compound; symmetry; case; theory; remark; calculated band gap of the perfect crystal [eV]
cubic ZnTe; F-43m, no. 216; twin lamella with a thickness of 3d (d = interplanar spacing) on (111), two interfaces together, periodic repeat of 53 Å; r2SCAN; not checked against measurements; 1.797
ZnO; P63mc; inversion domain boundary of the type IDB* on (10-10), repeated every 31 Å; HSE06 on r²SCAN geometries; not checked against measurements; 2.544
cubic GaN; F-43m, no. 216; twin lamella with a thickness of 3d (d = interplanar spacing) on (111), two interfaces together, periodic repeat of 55 Å; HSE06 on r²SCAN geometries; not checked against measurements; 3.017
cubic InSb; F-43m, no. 216; anti-phase boundary on the (110) plane, after in-plane rigid-body translation from the ideal structure, 3% compressive strain normal to the plane, including work against the constant stress, fault spacing 30 Å; TASK on r²SCAN geometries; not checked against measurements; 0.425
cubic InP; F-43m, no. 216; hexagonal stacking inclusion, four layers thick, on (111), two interfaces together, periodic repeat of 55 Å; TASK on r²SCAN geometries; not checked against measurements; 1.811
cubic AlP; F-43m, no. 216; anti-phase boundary on the (110) plane, rigidly shifted along the boundary plane from the ideal structure, periodicity 29 Å; r2SCAN; not checked against measurements; 1.925
cubic BP; F-43m, no. 216; extrinsic stacking fault (ESF) on (111), spacing between periodic images d = 50 Å; HSE06 on r²SCAN geometries; -; 1.959
cubic SiC; F-43m, no. 216; CTB on (111), rotational twin, out-of-plane strain of −3%, with the work done against the resulting stress, held constant, included, one boundary per 34 Å; HSE06 on r²SCAN geometries; not checked against measurements; 1.979
hexagonal GaP; P63mc, no. 186; I3 (T2) fault on the (0001) plane, spacing between periodic images d = 51 Å; TASK on r²SCAN geometries; not checked against measurements; 2.332
cubic C; Fd-3m, no. 227; intrinsic-type stacking fault on the (111) plane, ε_xx = ε_yy = −2% with x and y in the plane, one per 47 Å in a periodic cell; HSE06 on r²SCAN geometries; not checked against measurements; 5.346
hexagonal CdS; P63mc, no. 186; IDB*-type inversion domain boundary on the (10-10) plane, laterally displaced from the ideal geometry, in-plane biaxial strain ε = −2%, periodic faults 30 Å apart; TASK on r²SCAN geometries; not checked against measurements; 2.764
InAs; P63mc; I2 stacking fault on (0001), repeated every 50 Å; r2SCAN; not checked against measurements; 0.139
hexagonal InN; P63mc, no. 186; IDB*-type inversion domain boundary on the (10-10) plane, ε_xx = ε_yy = −2% with x and y in the plane, one per 32 Å in a periodic cell; HSE06 on r²SCAN geometries; not checked against measurements; 0.716
hexagonal BN; P63mc, no. 186; I3 (T2) fault on the (0001) plane, spacing between periodic images d = 50 Å; r2SCAN; not checked against measurements; 5.735
cubic CdTe; F-43m, no. 216; CTB on (111), rotation twin, +3% strain along the plane normal (tension positive), mechanical work at that constant stress taken into account, period 35 Å; TASK on r²SCAN geometries; not checked against measurements; 1.828
cubic Si; Fd-3m, no. 227; intrinsic-type stacking fault on the (111) plane, 3% out-of-plane tensile strain, with work against the resulting constant stress counted in the energy, periodic array with 45 Å spacing; HSE06 on r²SCAN geometries; not checked against measurements; 1.081